{"compound": "carbon", "space_group": "#227", "system": "Zr(C) defect, net spin moment: 0 μB for charge 0, 1 μB for charge -1", "method": "r2SCAN meta-GGA", "remark": "from an extrapolated curve; such values missed their lab check", "Franck–Condon shift d_FC in charge state -1, from the geometry of charge state 0 [eV]": 0.52, "electron–phonon coupling strength (Huang–Rhys factor) in charge state -1, from the geometry of charge state 0": 23}
{"compound": "diamond cubic silicon", "system": "(C(i) + Au(Si)) complex, net spin moment: 1 μB for charge 0, 0 μB for charge -1", "method": "HSE06 hybrid DFT", "remark": "the spin is unsure; the same atoms are lower as another defect; may be a broken-symmetry spin state; such values missed their lab check", "Franck–Condon shift d_FC in charge state 0, from the geometry of charge state -1 [eV]": 0.09, "electron–phonon coupling strength (Huang–Rhys factor) in charge state 0, from the geometry of charge state -1": 4.3, "accepting-mode phonon energy ħΩ for charge state 0, along the 0/-1 configuration coordinate [meV]": 21, "Franck–Condon shift d_FC in charge state -1, from the geometry of charge state 0 [eV]": 0.10, "electron–phonon coupling strength (Huang–Rhys factor) in charge state -1, from the geometry of charge state 0": 4.4, "accepting-mode phonon energy ħΩ for charge state -1, along the 0/-1 configuration coordinate [meV]": 22}